First-principles data

1. Ru2Co3Ni [Pm]: optPBE-vdW net magnetic moment μ 0.78 μB/atom